DFT results

Calculations on the gas-phase dissociation SnMe2Br → SnMe2 + Br with CCSD(T)//ωB97X-D3(BJ) (remark: not checked against measurements) yield a bond dissociation energy (BDE) at 0 K of 2.38 eV.

Calculations on the ZrBr + Br channel of gas-phase ZrBr2 dissociation with B2GP-PLYP-D3(BJ)//ωB97X-D3(BJ) (remark: not checked against measurements; a ground state's spin is unsure) yield a bond dissociation energy (BDE) at 0 K of 4.81 eV.

With B2GP-PLYP-D3(BJ)//ωB97X-D3(BJ), we obtain for the gas-phase dissociation EtCHO → CH2CH2CHO + H (parent molecule: propanal) (remark: not checked against measurements) a bond dissociation energy (BDE) at 0 K of 4.22 eV.

Calculations on the gas-phase dissociation BF3(py) → BF2(py) + F (py: pyridine) with PBE0-D3(BJ)//ωB97X-D3(BJ) (remark: not checked against measurements) yield a bond dissociation energy (BDE) at 0 K of 5.55 eV.

With PBE0-D3(BJ)//ωB97X-D3(BJ), we obtain for Ge(NH2)4 → Ge(NH2)3 + NH2 (gas phase) (remark: not checked against measurements) a bond dissociation energy (BDE) at 0 K of 3.61 eV.

With B2GP-PLYP-D3(BJ)//ωB97X-D3(BJ), we obtain for ZnH(SH) → ZnH + SH (gas phase) (remark: not checked against measurements) a bond dissociation energy (BDE) at 0 K of 3.62 eV.

With CCSD(T)//ωB97X-D3(BJ), we obtain for the symmetric cleavage of gas-phase H2S2 to give SH + SH (parent molecule: disulfane) (remark: not checked against measurements) a bond dissociation energy (BDE) at 0 K of 2.62 eV.

With r2SCAN-D4//ωB97X-D3(BJ), we obtain for the CHFCN + F channel of gas-phase CHF2CN dissociation (parent molecule: difluoroacetonitrile) (remark: not checked against measurements) a bond dissociation energy (BDE) at 0 K of 4.30 eV.

With B2GP-PLYP-D3(BJ)//ωB97X-D3(BJ), we obtain for the gas-phase dissociation TiMe2 → TiMe + CH3 (remark: not checked against measurements) a bond dissociation energy (BDE) at 0 K of 2.66 eV.

Calculations on the SnFBr2 + Br channel of gas-phase SnFBr3 dissociation with CCSD(T)//ωB97X-D3(BJ) (remark: not checked against measurements) yield a bond dissociation energy (BDE) at 0 K of 3.02 eV.

With B2GP-PLYP-D3(BJ)//ωB97X-D3(BJ), we obtain for the gas-phase dissociation c-C4F6 → C4F5 (SMILES F[C]1C(F)=C(F)C1(F)F) + F (parent molecule: hexafluorocyclobutene) (remark: not checked against measurements) a bond dissociation energy (BDE) at 0 K of 4.91 eV.

Calculations on the gas-phase dissociation Zr(NH2)3(NMe2) → Zr(NH2)3 + NMe2 with B2GP-PLYP-D3(BJ)//ωB97X-D3(BJ) (remark: not checked against measurements) yield a bond dissociation energy (BDE) at 0 K of 3.83 eV.

With PBE0-D3(BJ)//ωB97X-D3(BJ), we obtain for vapor-phase Mo(C2H4) splitting into one molybdenum atom and C2H4 (remark: not checked against measurements) a bond dissociation energy (BDE) at 0 K of 0.88 eV.

Calculations on the gas-phase dissociation Si(SiMe3)F2 → Si(SiMe3)F + F with r2SCAN-D4//ωB97X-D3(BJ) (remark: not checked against measurements) yield a bond dissociation energy (BDE) at 0 K of 5.86 eV.

With B2GP-PLYP-D3(BJ)//ωB97X-D3(BJ), we obtain for the gas-phase dissociation Ru(allyl)Cl(CO)2 → Ru(allyl)(CO)2 + Cl (remark: not checked against measurements) a bond dissociation energy (BDE) at 0 K of 3.17 eV.

Calculations on the gas-phase dissociation WCp(CO)2 → W(CO)2 + Cp with PBE0-D3(BJ)//ωB97X-D3(BJ) (remark: not checked against measurements; a ground state's spin is unsure) yield a bond dissociation energy (BDE) at 0 K of 4.83 eV.